Calculated properties

Zr-substitutional Co in freestanding ML 1T-ZrSe2 was studied in r²SCAN+rVV10, where its q at EF = E_VBM + Eg/2 equals -1 e. Within harmonic transition-state theory on rev-vdW-DF2, the surface reaction Rh(MeNC(Me)NMe)(CO)2(a) → Rh(CH3NC(CH3)NCH2)(CO)2(a) + H(a) on Rh(111) with a preadsorbed C2H5 density of 5.1 nm⁻² (1.57 nm² cell, Me-amd: N,N'-dimethylacetamidinate) (remark: this method missed its lab check on clean surfaces' barriers; any barrier to entering the layer is left out; may be too fast, as any rise to the separated fragments isn't counted) is found to have a base-10 logarithm of the reaction probability per incident gas molecule at 300 °C, if not blocked by the layer of -2.9. Be/Ge co-substituted AlN in the layered hexagonal phase, kept flat, with cation-site fractions of 12.5% and 12.5%, respectively (stress-free, one quasi-random Al36Be6Ge6N48 cell) was studied in DFT-LDA (remark: not checked against measurements), where its lattice parameter a equals 3.224 Å and its unit-cell dimension along the c axis equals 4.203 Å. Within LAK on r²SCAN geometries, a Zn atom (bonded to 5 O; 3.94 Å from the defect) at an O vacancy with one H 3.7 Å away (charge -1; as H on metal; the missing O was bonded to 1 In, 1 Ga and 2 Zn; the metals nearest to the vacant site are Zn at 1.6 Å, In at 2.0 Å, In at 2.2 Å, Zn at 2.3 Å and Ga at 3.0 Å) in amorphous indium gallium zinc oxide with an atomic ratio of In:Ga:Zn = 4:2:3 (remark: such values missed their lab check; a learned potential made the glass; it may ionize in a larger cell; metals trap two of the electrons, and in HSE06 such forms are almost never as stable as charge +1) is found to have a nuclear quadrupole coupling constant C_Q of ⁶⁷Zn of 13.9 MHz. an extra Cl atom at the dangling bond of a Si atom bound to three C atoms in the vicinity of the Al2O3/4H-SiC(0001) interface (0.9 Å into the 4H-SiC from interface 1, the Si face, (0001), of 4H-SiC against Al2O3) was studied in HSE06 hybrid DFT (remark: one site in one model; shallow levels aren't counted; a lower structure may be missing), where its thermodynamically stable charge state over the entire 4H-SiC band gap equals 0.00 e. Within r²SCAN+rVV10, the band of the bend of OH bonded to Hf and two Zr (the lower in wavenumber of 2 such; one mode per cell) at the reacting site after the step O-HfCl3* + H2O → O-HfCl2(OH)* + HCl (earlier: HfCl4 binds at O-H and loses Cl as HCl) on hydroxylated m-ZrO2(-111) surface at a bridging OH coverage of 4.5 nm⁻² (1.3 nm² cell) (remark: such values missed their lab check in r2SCAN+rVV10; the product may have lower forms) is found to have a harmonic frequency of 620 cm^-1. A Bi atom (bonded to 3 Cu of the surface) of reacted BiCl3 (split into Bi (on Cu) and 3 × Cl (on Cu)) on clean Cu(111) surface (coverage 1.14 per nm²) was studied in r²SCAN+rVV10 (remark: other products may be lower), where its Bi(adsorbate)-Cu(surface) bond distance equals 2.59 Å and its height relative to the topmost heavy atom of the surface before adsorption equals 2.1 Å. O on N's site next to Sc on Al's site in wurtzite AlN (P63mc) (charge +1, atom: O with 3 Al at 1.91 to 1.93 Å and 1 Sc at 2.10 Å, part of the defect) was studied in r2SCAN meta-GGA, where its ground-state q_Bader(O) equals -1.67 e. Within rev-vdW-DF2, an adlayer of CO on Al-terminated D023-ZrAl3(110) (1.47 nm² cell) (remark: not checked against measurements; at best metastable in rev-vdW-DF2; a forced packing, past saturation) is found to have a coverage-averaged adsorption energy at 14.3/nm², per adsorbate, negative when stable of -0.55 eV and a coverage-averaged adsorption energy at 16.3/nm², per adsorbate, negative when stable of -0.40 eV. Within PBEsol ΔSCF on r²SCAN+rVV10 geometries, a Cl atom (bonded to Ti of the surface; one of 2 alike) of the adsorbed product of the step TiCl3* → TiCl2* + Cl* (earlier: TiCl4 dissociates at its bond to Cl) on bare TiN(100) (coverage 0.86 per nm²) (remark: its lab check passed, but had no case like this; the product may have lower forms) is found to have a Cl 2p3/2 binding energy (referenced to the Fermi level, calibrated to one measured line) of 197.91 eV. oxygen vacancy (V_O) in amorphous indium tin zinc oxide with In:Sn:Zn = 1:1:1 (mean over sites, Fermi level at the conduction band minimum, against ½O2) was studied in HSE06 hybrid DFT (remark: a learned potential made the glass; not checked against measurements; some of its traps are shallow in r2SCAN, and may ionise in a larger cell), where its E^f (q = 0) equals 3.35 eV. Within r²SCAN on r²SCAN+rVV10 geometries, a surface Zn atom (bonded to 4 O, and to O of the adsorbate; 1.2 Å below the adsorbate-free surface's top heavy atom) beside reacted H2O2 (split into HO2 (on Zn) and H (on O)) on hydroxylated wurtzite ZnO(0001), with 5.6 bridging OH per nm² (coverage 0.92 per nm²) (remark: the slab has an unscreened polarization field; other products may be lower) is found to have a ground-state partial charge on Zn from Bader analysis of 1.33 e and a QTAIM charge of Zn in the presence of the core hole, including the hole's charge of 1.91 e.